DFT results

According to SCAN+rVV10, the (100) surface of MoGaO4F (P4/nmm) (16.9 Å thick film) has an EA of 5.01 eV. At the PBEsol level, the (010) surface of Sn2PbTe3 (Immm) (15.9 Å thick film) shows an EA of 3.87 eV.